Task: estimate the PBEsol result for LaB2O4Cl in P-1, no. 2 (at 4 gigapascals) (remark: doubtful).
Answer: electron effective mass m* 4.75 m0

Q: What does LDA give for YAl5N6 in P3m1 (+4.5% biaxial strain in the (11-20) plane, other dimensions held)?
A: The electron effective mass m* is 0.30 m0.

Task: estimate the PBEsol result for ZrSiC2 in P63mc (-3% biaxial strain in the (10-10) plane) (remark: doubtful: the k-points may have missed a band edge, or a crossing of bands).
Answer: electron effective mass m* 0.24 m0

Q: What does vdW-DF-C09 give for BaSrZrTiO6 in Pmm2, no. 25 (-0.75% [001] uniaxial strain)?
A: The electron effective mass m* is 0.58 m0.

Q: What does PBE give for MgCu2TiO4 in C2/m, no. 12 ((100) biaxial strain, ε = +2%)?
A: The electron effective mass m* is 0.96 m0.

Q: What does GLLB-SC give for ZnCd2WN4 in Pc, no. 7 ((001) biaxial strain, ε = +0.75%)?
A: The electron effective mass m* is 0.68 m0.

Q: What does PBE give for GaAlO3 in Cm (-1% biaxial strain in the (010) plane)?
A: The electron effective mass m* is 0.31 m0.

Task: estimate the WC result for Ag2GaAlS4 in I-4, no. 82.
Answer: electron effective mass m* 0.18 m0